Calculated properties

- tetragonal BaScO2F [P4/mmm, tetragonal]: r2SCAN number of electrons in occupied 2p states per F atom 5.6, DOS-weighted average of E − E_VBM over occupied F 2p states -6.09 eV
- triclinic C22H30MnN12O8 [P-1, triclinic]: HSE06 computed direct band gap 3.56 eV
- monoclinic GaSbCl6 [P21/c, monoclinic]: r2SCAN+rVV10 E above hull 0.0 meV atom⁻¹, cohesive energy of the solid 2.95 eV atom⁻¹, density ρ 2.98 g/cm3, formation enthalpy with spin-orbit coupling -1.236 eV atom⁻¹
- SnOF2 [Pca21]: HSE06 computed direct band gap 4.15 eV, computed band gap including spin-orbit coupling 4.15 eV, computed smallest direct gap including spin–orbit coupling (SOC) 4.15 eV